When Si hopping along Si¹⁺-O-Si⁴⁺ at a Si(110)/SiO2 interface, model A (across 28: Si-O-Si 150°) is calculated with HSE06, the defect formation energy E$_{form}$, taking the atom in crystalline silicon as the reference is 2.24 eV, the energy change ΔE of the diffusion jump is 1.07 eV and the hopping barrier is 2.49 eV.